{"formula": "tetragonal AlSc₂LaN₄", "sg": "I-4m2", "case": "on the lattice of InSc2AlN4", "xc": "PBE", "mean density of states in a window of roughly ±0.2 eV centred on E_F [states/eV per atom]": 0.112}
{"formula": "hexagonal CoMoSi", "sg": "P-62m", "case": "+1.5% uniaxial strain along [11-20], other dimensions held", "xc": "PBE", "mean density of states in a window of roughly ±0.2 eV centred on E_F [states/eV per atom]": 1.123, "energy relative to the unstrained structure [meV/atom]": 3.196, "uniaxial tensile stress (negative in compression) [GPa]": 5.490}
{"formula": "tetragonal WHfO₄", "sg": "P4/mmm", "xc": "r2SCAN", "mean density of states in a window of roughly ±0.2 eV centred on E_F [states/eV per atom]": 0.697}
{"formula": "Co2Cu", "sg": "P-3m1", "case": "+3% biaxial strain in the (0001) plane, other dimensions held", "xc": "PBEsol", "mean density of states in a window of roughly ±0.2 eV centred on E_F [states/eV per atom]": 0.739, "average electron speed at the Fermi level [10⁵ m/s]": 3.722, "spin polarization near E_F [%]": -55.60, "highest spin moment of any atom [Bohr magnetons]": 1.636, "energy relative to the unstrained structure [meV/atom]": 28.06, "mean biaxial stress (tension positive) [GPa]": 13.10}
{"formula": "tetragonal VCdO₃", "sg": "P4mm", "case": "on the lattice of PbVO3", "xc": "PBE", "mean density of states in a window of roughly ±0.2 eV centred on E_F [states/eV per atom]": 0.327, "spin polarization near E_F [%]": 80.11, "highest spin moment of any atom [Bohr magnetons]": 0.766}
{"formula": "Heusler SnMnNi₂", "sg": "Fm-3m", "xc": "AM05", "mean density of states in a window of roughly ±0.2 eV centred on E_F [states/eV per atom]": 0.646, "average electron speed at the Fermi level [10⁵ m/s]": 4.364, "spin polarization near E_F [%]": -25.93, "highest spin moment of any atom [Bohr magnetons]": 3.406}
{"formula": "tetragonal SnNbPb₂O₆", "sg": "P4/mmm", "xc": "LAK", "mean density of states in a window of roughly ±0.2 eV centred on E_F [states/eV per atom]": 0.372}
{"formula": "Hf2MoSi6", "sg": "I4/mmm", "case": "on the lattice of W2MoSi6", "xc": "LDA", "mean density of states in a window of roughly ±0.2 eV centred on E_F [states/eV per atom]": 0.508}
{"formula": "tetragonal ordered Sn₀.₆Ge₀.₄", "sg": "P4/mbm", "case": "+1% uniaxial strain along [110], other dimensions held", "xc": "revTPSS", "mean density of states in a window of roughly ±0.2 eV centred on E_F [states/eV per atom]": 0.483}
{"formula": "monoclinic WTaC₂", "sg": "C2/m", "xc": "LDA", "mean density of states in a window of roughly ±0.2 eV centred on E_F [states/eV per atom]": 0.339}
{"formula": "rhombohedral TaVC₂", "sg": "R-3m", "xc": "optB88-vdW", "mean density of states in a window of roughly ±0.2 eV centred on E_F [states/eV per atom]": 0.430, "average electron speed at the Fermi level [10⁵ m/s]": 4.657}
{"formula": "CsCl-type PdCa", "xc": "RPBE", "mean density of states in a window of roughly ±0.2 eV centred on E_F [states/eV per atom]": 0.396}